First-principles data

clean InN(0001)-(2×2) with In adatoms, neutral Zn atom on In's site, cell cross-section 1.30 nm² parallel to the surface by r2SCAN+rVV10 (remark: includes a rearrangement of the surface; the polar slab has an unscreened field; the reference's carrier lies at the surface, so it depends on that one's depth) → mean length of the Zn atom's bonds to the host (in the top atomic layer (a site that bears an adatom)) 1.98 Å